C [Fd-3m], vacancy of C next to interstitial H, net spin 0 μB at charge +1 and 1 μB at charge 0
functional: r²SCAN
remark: may be a broken-symmetry spin state
mass-weighted displacement ΔQ between the charge states (+1/0): 0.33 amu^½ Å
largest displacement of an atom between the charge states (+1/0): 0.05 Å

zircon-type hafnium(IV) silicate, Fe-for-Hf substitution, spin-polarized, total moment 7 μB at charge state +1 and 6 μB at charge state 0, not the lowest-energy structure but a metastable one at charge state +1
functional: HISS
remark: the spin is unsure
mass-weighted displacement ΔQ between the charge states (+1/0): 3.22 amu^½ Å
largest displacement of an atom between the charge states (+1/0): 0.21 Å

monoclinic HfO2 [P21/c], Ti on Hf's site next to interstitial N, net spin 0 μB at charge -1 and 1 μB at charge -2, in a metastable form at charge -1
functional: HISS
remark: one charge is never the lowest (negative U)
mass-weighted displacement ΔQ between the charge states (-1/-2): 1.57 amu^½ Å
largest displacement of an atom between the charge states (-1/-2): 0.11 Å

4H-carborundum [P6<sub>3</sub>mc, No. 186], Ga–H defect pair (Ga<sub>Si</sub>–H<sub>i</sub>), at the k site of Si, total magnetic moment 1 μ_B for q = -1 and 0 μ_B for q = -2
functional: HSE06
remark: one charge is never the lowest (negative U); the pair isn't bound at some charges
mass-weighted displacement ΔQ between the charge states (-1/-2): 1.11 amu^½ Å
largest displacement of an atom between the charge states (-1/-2): 0.24 Å

alpha-quartz SiO2 [P3221], Zr on Si's site next to interstitial O, net spin 1 μB at charge +1 and 0 μB at charge 0
functional: DD-r2SCAN
remark: it has rearranged away from the named sites
mass-weighted displacement ΔQ between the charge states (+1/0): 12.91 amu^½ Å
largest displacement of an atom between the charge states (+1/0): 1.17 Å

undercoordinated O with one Al neighbor near the interface of amorphous Al<sub>2</sub>O<sub>3</sub> on monolayer WSe<sub>2</sub>, 1.0 Å from interface 2 on the amorphous Al<sub>2</sub>O<sub>3</sub> side
functional: HSE06+D3(BJ)
remark: one site in one model; one charge is only metastable; a nearby site is lower; a lower state of another sort isn't counted; includes a wider rearrangement of the stack; the defect moves or rebonds away from this site; this method missed its lab check; includes rebonding
mass-weighted displacement ΔQ between the charge states (0/-1): 6.5 amu^½ Å

InGaZnO4 [P2/m], Li on Zn's site next to interstitial F, with its cations ordered, net spin 3 μB at charge +1 and 2 μB at charge 0, in a metastable form at charge 0
functional: HSE06
remark: the same atoms are lower as another defect
mass-weighted displacement ΔQ between the charge states (+1/0): 3.11 amu^½ Å
largest displacement of an atom between the charge states (+1/0): 0.19 Å

substitutional Zn on an Al site near the amorphous Al<sub>2</sub>O<sub>3</sub>/amorphous In<sub>3</sub>GaZn<sub>2</sub>O<sub>8</sub> interface, a-In<sub>3</sub>GaZn<sub>2</sub>O<sub>8</sub> side, 0.3 Å from interface 1, site with 5 O nearest neighbors
functional: HSE06
remark: one site in one model; a metastable level; involves a charge at which the stack's own anions bond to each other; not converged with the cell's size; this method missed its lab check; includes rebonding
mass-weighted displacement ΔQ between the charge states (+1/0): 10.2 amu^½ Å

anatase TiO2 [I41/amd], N on O's site, net spin 1 μB at charge +6 and 0 μB at charge +5, in a metastable form at charge +5
functional: r²SCAN
remark: it has rearranged away from the named sites; one charge is never the lowest (negative U); an unsure charge correction
mass-weighted displacement ΔQ between the charge states (+6/+5): 2.22 amu^½ Å
largest displacement of an atom between the charge states (+6/+5): 0.25 Å

hexagonal lanthanum(III) oxide [P-3m1, No. 164], Ti-for-La substitution, spin state with total moment 0 μB for defect charge -1 and 1 μB for defect charge -2
functional: r²SCAN
remark: the spin is unsure
mass-weighted displacement ΔQ between the charge states (-1/-2): 2.67 amu^½ Å
largest displacement of an atom between the charge states (-1/-2): 0.34 Å

elemental silicon (Si), Au–Na defect pair (Au<sub>Si</sub>–Na<sub>i</sub>), spin state with total moment 1 μB for defect charge +1 and 0 μB for defect charge 0
functional: HSE06
remark: the spin is unsure
mass-weighted displacement ΔQ between the charge states (+1/0): 1.64 amu^½ Å
largest displacement of an atom between the charge states (+1/0): 0.10 Å

interstitial H near the interface of Si<sub>3</sub>N<sub>4</sub> with GaN of either polarity, interface 1: Ga-face GaN(0001)/Si<sub>3</sub>N<sub>4</sub>, 3.7 Å into GaN, coordination: 1 N (q = +1), 2 Ga (q = -1)
functional: HSE06
remark: one site in one model; its depth differs with its charge; this method missed its lab check; includes rebonding
mass-weighted displacement ΔQ between the charge states (+1/-1): 7.0 amu^½ Å

a-Al<sub>2</sub>O<sub>3</sub>/a-SiO<sub>2</sub> interface with a nearby oxygen vacancy, a-Al<sub>2</sub>O<sub>3</sub> side, 3.2 Å from interface 2, site with 3 Al nearest neighbors
functional: HSE06
remark: one site in one model; not converged with the cell's size; an unsure charge correction; a lower structure may be missing; this method missed its lab check; includes rebonding
mass-weighted displacement ΔQ between the charge states (+2/0): 18.1 amu^½ Å

aluminium nitride (AlN), Zn–vacancy defect pair (Zn<sub>Al</sub>–Va<sub>Al</sub>), spin state with total moment 3 μB for defect charge -1 and 2 μB for defect charge -2
functional: HISS
remark: the spin is unsure; the pair isn't bound at some charges
mass-weighted displacement ΔQ between the charge states (-1/-2): 1.22 amu^½ Å
largest displacement of an atom between the charge states (-1/-2): 0.14 Å

alpha-Al2O3 [R-3c], Au on Al's site, net spin 0 μB at charge +2 and 1 μB at charge +1
functional: r²SCAN
mass-weighted displacement ΔQ between the charge states (+2/+1): 1.51 amu^½ Å
largest displacement of an atom between the charge states (+2/+1): 0.15 Å

c-boron monoarsenide, Cr-for-B substitution, spin state with total moment 3 μB for defect charge 0 and 4 μB for defect charge -1
functional: HISS
mass-weighted displacement ΔQ between the charge states (0/-1): 2.36 amu^½ Å
largest displacement of an atom between the charge states (0/-1): 0.17 Å

wurtzite GaN [P63mc], Mg on Ga's site next to a vacancy of Ga, net spin 0 μB at charge 0 and 1 μB at charge -1, in a metastable form at charge -1
functional: r²SCAN
remark: the spin is unsure
mass-weighted displacement ΔQ between the charge states (0/-1): 2.25 amu^½ Å
largest displacement of an atom between the charge states (0/-1): 0.19 Å

substitutional N on an O site near the amorphous HfO<sub>2</sub>/amorphous InGaZn<sub>4</sub>O<sub>7</sub> interface, d = 1.9 Å from interface 2 into a-InGaZn<sub>4</sub>O<sub>7</sub>, first shell 1 Ga / 1 In / 2 Zn
functional: HSE06
remark: one site in one model; the glass itself may hold the carrier; a nearby site is lower; a lower state of another sort isn't counted; includes a wider rearrangement of the stack; not converged with the cell's size; this method missed its lab check; includes rebonding
mass-weighted displacement ΔQ between the charge states (+5/-1): 47.3 amu^½ Å

β-Si3N4 [P63/m], Hf on Si's site next to a vacancy of N, on the N site with 3 Si neighbours at a mean 1.73 Å, net spin 0 μB at charge +3 and 1 μB at charge +2, in a metastable form at charge +2
functional: DD-r2SCAN
remark: one charge is never the lowest (negative U)
mass-weighted displacement ΔQ between the charge states (+3/+2): 3.79 amu^½ Å
largest displacement of an atom between the charge states (+3/+2): 0.64 Å

diamond-cubic Ge [Fd-3m], W on Ge's site, net spin 2 μB at charge 0 and 1 μB at charge -1
functional: r²SCAN
remark: the spin is unsure; one charge would lose its carrier to a band
mass-weighted displacement ΔQ between the charge states (0/-1): 1.11 amu^½ Å
largest displacement of an atom between the charge states (0/-1): 0.04 Å

aluminium arsenide (AlAs), Al on the As site, spin state with total moment 2 μB for defect charge +2 and 3 μB for defect charge +1
functional: r²SCAN
remark: one charge is never the lowest (negative U); one charge would lose its carrier to a band
mass-weighted displacement ΔQ between the charge states (+2/+1): 2.53 amu^½ Å
largest displacement of an atom between the charge states (+2/+1): 0.33 Å

beta-gallia [C2/m, No. 12], N–vacancy defect pair (N<sub>O</sub>–Va<sub>O</sub>), first O site 3-coordinate by Ga, mean 1.91 Å, second O site 4-coordinate by Ga, mean 2.01 Å, spin-only moments 1 μB (charge 0) and 0 μB (charge -1), charge -1 in a higher-lying local minimum
functional: HISS
remark: one charge is never the lowest (negative U)
mass-weighted displacement ΔQ between the charge states (0/-1): 3.65 amu^½ Å
largest displacement of an atom between the charge states (0/-1): 0.34 Å

interstitial O near the interface of SiO2 on Si0.5Ge0.5(001) strained to Si, 3.7 Å into the amorphous SiO2 from interface 2, bonded to 1 O + 1 Si at charge 0, bonded to 2 Si at charge -2
functional: HSE06
remark: one site in one model; one charge is only metastable; not converged with the cell's size; its depth differs with its charge; this method missed its lab check; includes rebonding
mass-weighted displacement ΔQ between the charge states (-1/-2): 12.3 amu^½ Å

2H-tungsten(IV) sulfide [P6<sub>3</sub>/mmc, No. 194], H interstitial, spin-polarized, total moment 0 μB at charge state +1 and 1 μB at charge state 0, not the lowest-energy structure but a metastable one at charge state +1
functional: HISS
mass-weighted displacement ΔQ between the charge states (+1/0): 2.53 amu^½ Å
largest displacement of an atom between the charge states (+1/0): 1.14 Å